hybrid DFT (HSE06) gives a Si atom (bonded to 4 O at 1.58 to 1.74 Å; 2.3 Å from the defect's centre; 3.3 Å into the amorphous SiO2 from the interface) at interstitial H (charge +1; 4.3 Å into the amorphous SiO2 from the interface) in a stack of SiO2 on Si(110) (remark: one small model of the interface) a q_Si (IAO, ground state) of 1.85 e.